{"compound": "α-Zr", "system": "biaxial ε_∥ = +3%, (10-10) plane", "method": "PBEsol", "computed band gap [eV]": 0.00, "experiment": "unstrained Zr (hexagonal, P63/mmc): band gap 0 eV (a metal, no gap)"}
{"compound": "pyrochlore-type Sc2Si2O7", "system": "at 6 gigapascals", "method": "PBEsol", "hole mass (harmonic mean over directions) [m_e]": 1.359}
{"compound": "cubic perovskite TlMnF3", "method": "PBEsol", "remark": "not the ground state", "energy of formation [eV/atom]": -2.00}
{"compound": "BaPd2SbBi", "space_group": "No. 25", "system": "+2.4% equibiaxial strain in (001), other strain components zero", "method": "WC", "density of states within about 0.2 eV of the Fermi level [states/eV per atom]": 0.576}
{"compound": "GeSb2S2Te2", "space_group": "R3m", "system": "+1% biaxial strain in the (0001) plane", "method": "LDA", "computed band gap [eV]": 0.49}
{"compound": "GaB2P3", "space_group": "Cmc21", "method": "PBE", "computed band gap [eV]": 0.27}
{"compound": "Fe2Co3Ni3", "space_group": "P-4m2", "method": "EAM (force field)", "elastic constant C44 [GPa]": 107.3, "Poisson's ratio (Hill average)": 0.333, "longitudinal speed of sound in a polycrystal [km/s]": 5.278, "transverse speed of sound in a polycrystal [km/s]": 2.644, "elastic Debye temperature [K]": 394.9}
{"compound": "Heusler Co2FeSi", "method": "PET-OMat-S (machine-learned potential)", "lowest optical phonon at the zone centre (negative if imaginary) [cm⁻¹]": 210.8}
{"compound": "MnFe2Ni9", "space_group": "No. 65", "system": "+3% equibiaxial strain in (100), other strain components zero", "method": "PBEsol", "mean distance to the nearest neighbour [Å]": 2.465, "shortest distance from Ni to its first shell of neighbours [Å]": 2.449, "longest distance from Ni to its first shell of neighbours [Å]": 2.593}
{"compound": "HgBi2O6", "space_group": "No. 136", "method": "r2SCAN", "computed band gap [eV]": 0.00}
{"compound": "TiVCo2Si2", "space_group": "No. 11", "method": "PET-OMat-S (machine-learned potential)", "volume [Å³/atom]": 12.5}
{"compound": "ordered Ti0.5Zr0.5N", "space_group": "No. 187", "system": "biaxial ε_∥ = +2%, (10-10) plane", "method": "PET-OMat-S (machine-learned potential)", "volume [Å³/atom]": 11.2}